Computed values

Crystal, Symmetry, System, Theory, Result
PbInTlBr₂I₂, No. 8, -, PET-MAD-S 1.6 (machine-learned potential), mean atomic volume 39 Å³/atom
ZnCsAs, No. 194, -, DFT-PBEsol, mean atomic volume 30 Å³/atom
ScZr, No. 57, 2 + 2 superlattice, DFT-r2SCAN, calculated band gap Eg 0.0 eV
MnMo₂Ta, No. 71, -, DFT-HSE06, calculated band gap Eg 0.0 eV